First-principles data

[the study of a defect in DD-RSH-CAM (on r2SCAN's structures)] KTl₃UO₅ (Cm), N(O) center: defect's donor level by DD-RSH-CAM, below the conduction-band bottom = 2.25 eV, defect's acceptor level by DD-RSH-CAM, above the valence-band top = 1.46 eV, defect's deepest level by DD-RSH-CAM, from the nearer band edge = 1.46 eV
[the study of a defect in DD-RSH-CAM (on r2SCAN+rVV10's structures)] AgCuI₂ (P-4m2), Hᵢ center: defect's donor level by DD-RSH-CAM, below the conduction-band bottom = 2.14 eV, defect's acceptor level by DD-RSH-CAM, above the valence-band top = 1.60 eV, defect's deepest level by DD-RSH-CAM, from the nearer band edge = 1.60 eV
[the study of a defect in DD-RSH-CAM (on r2SCAN's structures)] Rb₄TiO₄ (P-1), Hᵢ center: defect's donor level by DD-RSH-CAM, below the conduction-band bottom = 1.78 eV, defect's acceptor level by DD-RSH-CAM, above the valence-band top = 4.69 eV, defect's deepest level by DD-RSH-CAM, from the nearer band edge = 1.78 eV